DFT results

1. Rb3Tl2Br5 in C2/m: r2SCAN+rVV10 shifted to the HSE06 gap direct-transition absorption onset at α = 1 × 10⁴ cm⁻¹ 4.22 eV, theoretical onset energy in excess of the band gap Eg 0.04 eV, direct-transition absorption onset at α = 10 × 10⁴ cm⁻¹ 4.56 eV, 589 nm absorption coefficient due to k-conserving transitions 0.00 per μm, photovoltaic efficiency limit of a 0.5 μm film from direct optical transitions 0.0 %
2. NbNiGe in I4/mmm: r2SCAN meta-GGA plasma energy 2.55 eV, rms band velocity at the Fermi level 3.37 ×10⁵ m/s, ρ0λ product 27.2 ×10⁻¹⁶ Ω m², min. plasma freq. 2.25 eV, Drude plasma energy (maximum over directions) 3.05 eV, electrical resistivity times electron mean free path (ρ·λ) for transport along the best axis 20.0 ×10⁻¹⁶ Ω m²